compound, symmetry, functional, average Bader volume per Li atom [Å^3], average Bader volume per Ag atom [Å^3], average Bader volume per Bi atom [Å^3], average Bader volume per S atom [Å^3]
Bi3Ag2LiS6, C2/m, r2SCAN, 4.0, 19.0, 21.6, 26.3